We ran PBEsol+DMFT on the (110) surface of TiVRuSn (F-43m) (4.4 Å film) and found that its highest long-lived on-site d-electron moment in the paramagnetic (PM) phase is 2.726 Bohr magnetons and its largest instantaneous d-shell magnetic moment is 3.069 Bohr magnetons. When neutral nickel on the germanium site (NiGe) in La₂Ni₂GeSi (No. 99) (24 atoms/cell) is calculated with MVS, the density of states within about 0.4 eV of the Fermi energy is 0.800 states/eV per atom. We ran r²SCAN on a neutral aluminum monovacancy (VAl) in Ca₃Mg₂Al (No. 65) (36 atoms/cell) and found that its average outward relaxation of the first-neighbor shell around the defect is 0.008 Å and its max. displacement of host atoms is 0.155 Å. When KNa₂Cu₃P₂ (No. 166) is calculated with AK13, the computed largest Eg near the Fermi energy is 1.069 eV and the computed energy gap between occupied and unoccupied states is 1.069 eV. When a silicon dopant on a tin site (SiSn) in delta-AuSn (12.5% Si doping) is calculated with SCAN, the density of states within about 0.4 eV of the Fermi energy is 0.349 states/eV per atom. We ran MACE-MPA-0 (machine-learned potential) on a neutral Na-on-Ag antisite in Na4Ag2PSb (Amm2) (32-atom cell, from the pure elements) and found that its E_f is 0.4 eV. We ran MACE-MPA-0 (machine-learned potential) on NiRu₂Si₂ (No. 51) and found that its Hill shear modulus is 64.74 GPa, its Hill Young's modulus EH is 178.0 GPa, its Γ-point frequency of the computational cell's topmost phonon branch is 385.2 1/cm, its ν (Hill average) is 0.375, its longitudinal wave velocity of the polycrystalline aggregate is 6.485 km/s and its transverse acoustic velocity vT in polycrystalline form is 2.900 km/s. We ran DFT-LDA on Ir₂ZnGa (No. 65) and found that its density of states within about 0.4 eV of the Fermi energy is 0.286 states/eV per atom.